When hexagonal AgAu4Pd (space group P-6m2) is calculated with BLYP, the calculated VBM–CBM gap is 0.0 eV.
When V2AlC MAX phase (space group P63/mmc) is calculated with DFT (PBE), the average volume per atom is 12 Å³ per atom.
When Zn4TeSe3 (space group R3m) is calculated with DFT (PBEsol), the ρ is 5.481 g/cc, the ⟨d_NN⟩ is 2.458 Å, the lattice parameter a is 4.064 Å, the length of lattice vector c is 39.79 Å and the ⟨d_NN⟩ (Te site, 4-fold coordination) is 2.574 Å.
When CaSrSn2Se6 (space group Fm-3m) is calculated with DFT (PBEsol), the electronic density of states near the Fermi level (within about 0.2 eV) is 0.486 states/eV per atom and the energy difference ΔE with respect to the Imm2 phase is 235.3 meV atom⁻¹.